Computed values

r2SCAN meta-GGA predicts that Ge1 Li2 N2 (112) (I-42d) (remark: may be polar) has a specific surface energy of 1.63 J/m².
r2SCAN meta-GGA gives the (113) surface of Pd2TlPb3 (Fmm2) a specific surface energy of 0.53 J/m².